First-principles data

Q: What does LAK on r2SCAN geometries give for an O atom (bonded to 3 Ga; 3.53 Å from the defect) at an O vacancy (charge 0; the missing O was bonded to 2 Ga and 1 Zn; nearest metals Zn at 1.6 Å, Ga at 1.7 Å, Ga at 1.7 Å, Ga at 3.2 Å and Ga at 3.7 Å) in non-crystalline Ga-Zn oxide of metal composition Ga:Zn = 5:1 (remark: such values missed their lab check; a learned potential made the glass)?
A: The oxygen-17 quadrupolar coupling C_Q is 4.67 MHz.

Task: estimate the rev-vdW-DF2 result for cleavage of Si2H6* to 2 SiH3* on Si-terminated NbSi2(10-12) at 7.8 CH3O nm⁻² precoverage (lateral cell area: 1.53 nm²) (remark: not checked against measurements; the surface itself rearranges; an adsorbed state may be short-lived; it may split as it lands; the layer rearranges into a higher form than its reference, and a lower one may exist).
Answer: reaction energy at infinite separation of the adsorbed species 0.28 eV

Task: estimate the r2SCAN with semicore states result for an O atom (bonded to 3 Ga at 1.82 to 2.04 Å) in amorphous InGaZnO_x (In/Ga/Zn molar ratio 1/2/1) (sample 7, generated by quenching, no defect introduced) (remark: such values missed their lab check; a learned potential made the glass).
Answer: oxygen-17 quadrupolar coupling C_Q 6.18 MHz

Task: estimate the r2SCAN-D4/SMD//B3LYP-D4 result for the aqueous cleavage of the Si-Si bond of SiH(OSiH3)2-SiH3 (a cluster model of silicon's native oxide) by water (helped by NH3) (3 added explicit waters, c(etchant) = 1 mol/L, along the associative path) (remark: this method missed its lab check; in ωB97M-V/SMD it lies below a neighboring minimum, so is no barrier from that side).
Answer: free energy of the third activated complex (H transfer) relative to the sum of the individual reactant free energies at 25 °C 6.2 kJ mol⁻¹

Task: estimate the PBEsol on r2SCAN geometries result for the recoil ejection of Br from the surface of clean Cu(110) + 11.2 Br/nm² (bromine at the very top of the slab, attached through 2 Br–Cu bonds, recoiling perpendicularly outward, 0 K, 0.72 nm² cell) (remark: the same calculation in r2SCAN missed its lab check on differences between elements' cohesive energies).
Answer: frozen-geometry removal energy E_rem of neutral Br 3.90 eV

Task: estimate the r2SCAN with semicore states result for an O atom (bonded to 3 Ga at 1.84 to 1.87 Å) in non-crystalline In-Ga oxide of metal composition In:Ga = 1:5 (sample 6, generated by quenching, no defect introduced) (remark: such values missed their lab check; a learned potential made the glass).
Answer: oxygen-17 quadrupolar coupling C_Q 4.88 MHz

Task: estimate the r2SCAN+rVV10 result for the band of the antisymmetric deformation of CH3 bonded to C (mixed with the scissor of CH2 bonded to C and Ru; C-C stretch of C bonded to three C and Ru; 6 modes per cell) at the reacting site after the step Ru(dmbd)(CO)3 → Ru(dmbd)(CO)2* + CO (dmbd = 2,3-dimethylbutadiene) on hydroxylated α-Al2O3(0001) surface with 15.3 bridging OH groups per nm² (A_cell = 1.4 nm²) (remark: such values missed their lab check in r2SCAN+rVV10; the product may have lower forms).
Answer: harmonic wavenumber of the lowest mode in the band 1438 cm⁻¹ and harmonic frequency ω of the band's highest-frequency mode 1504 cm⁻¹

Task: estimate the ωB97M-V/SMD//B3LYP-D4 with no outer waters result for the aqueous conversion of [Cr(CH3N5)(OH)2(H2O)3]⁺ (octahedral, quartet, ligand bound by 1 ring N, protonated at ring N) to [Cr(CH2N5)(OH)(H2O)4]⁺ (octahedral, quartet, ligand bound by 1 ring N) (balanced by liquid water; ligand, in any protonation state: 5-aminotetrazolate) (remark: not checked against measurements).
Answer: standard ΔG at 25 °C 9.9 kJ mol⁻¹